First-principles data

We ran HSE06 on Ti3NiPt3Bi4 [Cm] and found that its mean nearest-neighbour (NN) distance of platinum for a coordination number of 7 is 2.694 Å and its mean nearest-neighbour (NN) distance of nickel for a coordination number of 7 is 2.604 Å.